DFT results

Compound & System & Functional & Remark & Result \\
\hline
CH3O adsorbate on Mo(321) precovered with acetylacetonate (acac) at an areal density of 1.8 nm⁻² & 1.67 nm² cell, acac: acetylacetonate & rev-vdW-DF2 & this method missed its lab check on clean surfaces; the layer has a lower arrangement that the search missed & E_f [CH4(g)/H2O(g)/H2(g) reference] -0.85 eV \\
SiCl3 on the Ni-terminated (100) surface of δ-Ni2Si (axes b < a < c) bearing 15.3 Si atoms per nm² & 1.05 nm² cell & RPBE//rev-vdW-DF2 & the same calculation in rev-vdW-DF2 missed its lab check on clean surfaces & E_f [HCl(g)/SiH4(g)/H2(g) reference] -2.07 eV; change in adsorption energy relative to the clean surface (positive = weaker binding) 0.73 eV \\
S replacing O near the interface of amorphous HfO2 on a single WS2 layer & 1.3 Å into the amorphous HfO2 from interface 1, at a site bonded to 3 Hf, Fermi level at the VBM of monolayer WS2, against orthorhombic S8 and O2 molecules & HISS & one site in one model; not checked against measurements & defect formation energy in charge state +1 2.52 eV; defect formation energy in charge state 0 2.81 eV \\
cyclo[CCHCHCHCH] adsorbed on Al/Cu-terminated θ-CuAl2(101) & - & RPBE//rev-vdW-DF2 & the same calculation in rev-vdW-DF2 missed its lab check & ΔEf [CH4(g)/H2(g) reference] 7.06 eV \\
an Al vacancy near the interface of pseudomorphic Al0.25Ga0.75N on GaN(0001) & 6.1 Å into the Al0.25Ga0.75N from interface 2, the N face, (000-1), of GaN against Al0.25Ga0.75N, at a site bonded to 4 N, Fermi level at the VBM of GaN, against fcc Al & HISS & one site in one model; the defect moves or rebonds away from this site; a hybrid's energy for a metal is a doubtful reference; not checked against measurements & defect formation energy in charge state +4 6.48 eV; defect formation energy in charge state +3 6.87 eV; defect formation energy in charge state +2 8.42 eV \\
adsorbed SiHI2 on the silicon-terminated (110) surface of Mo3Si already bearing 3.7 N(CH3)2 per square nanometer & 1.35 nm² cell & rev-vdW-DF2 & this method missed its lab check on clean surfaces; the layer rearranges into a higher form than its reference, and a lower one may exist; the search may have missed a lower arrangement of the layer & E_f [HI(g)/SiH4(g)/H2(g) reference] -2.57 eV \\
Zr(CH3O)(MeCp)2 adsorbed on Al-terminated D023-ZrAl3(110) & - & rev-vdW-DF2 & this method missed its lab check; some starts fell apart, so it may be short-lived & formation energy referenced to solid Zr and gas-phase CH4, H2O and H2 8.87 eV \\
missing Si atom near the SiO2/4H-SiC(1-100) interface & 5.6 Å into the 4H-SiC from interface 2, at a site bonded to 4 C, Fermi level at the VBM of 4H-SiC, against Si & r2SCAN & one site in one model; not checked against measurements & defect formation energy in charge state -1 8.52 eV; defect formation energy in charge state -2 10.60 eV; defect formation energy in charge state -3 13.09 eV; defect formation energy in charge state -4 16.05 eV \\